[r²SCAN+rVV10] MeCHO adsorbed on bare Mo(110), coverage 0.89 per nm², intact: shortest bond from adsorbate C to surface Mo = 2.32 Å, shortest bond from adsorbate O to surface Mo = 2.08 Å, shortest bond from adsorbate H to surface Mo = 1.98 Å, largest change in C-O bond length on adsorption = 0.229 Å, largest change in C-H bond length on adsorption = 0.047 Å, largest change in C-C bond length on adsorption = 0.023 Å